Q: What does vdW-DF-cx+U give for EuAgBi (P63mc)?
A: The density of states within about 0.2 eV of the Fermi energy is 0.070 states/eV per atom, the spin polarization near the Fermi level is 59.80 % and the maximum atom-resolved spin moment is 6.752 μ_B.

Q: What does rVV10 give for monoclinic Bi1 S1 Sb1 Se1 Te1 (Cm)?
A: The B0 is 36 GPa.

Task: estimate the HSE06 result for Y2CSe (P63/mmc).
Answer: min. optical phonon freq. at Γ (imag. as negative) 67.82 cm^-1

Task: estimate the rVV10 result for In2Ga2S3Se (P3m1) (remark: without LO-TO splitting).
Answer: top zone-centre optical mode 309 cm^-1